{"compound": "orthorhombic AlTaO4", "space_group": "Cmmm, orthorhombic", "method": "DFT-HSE06", "calculated minimum direct band gap [eV]": 3.49}
{"compound": "SrPd2As2", "space_group": "I4/mmm", "system": "(103) surface", "method": "r2SCAN+rVV10", "γ_surf [J/m^2]": 0.83}
{"compound": "YFeW2O8", "space_group": "P-1", "system": "(010) surface, on: cation", "method": "r2SCAN+U", "adsorption energy for H2O bound to a cationic metal or metalloid centre [eV]": -1.10, "adsorption energy for NH3 bound to a cationic metal or metalloid centre [eV]": -1.09, "adsorption energy difference (H2O minus NH3) at a metal or metalloid cation site [eV]": -0.01}
{"compound": "ScTiGe", "space_group": "I4/mmm", "method": "DFT-r2SCAN", "maximum atomic magnetic moment μ_max [μ_B]": 0.91, "saturation magnetic polarisation Js [T]": 0.34, "magnitude of the spin polarization at the Fermi level [%]": 42, "magnetic energy difference ΔE = E_other − EFM (lowest-energy other order) [meV per magnetic atom]": 34}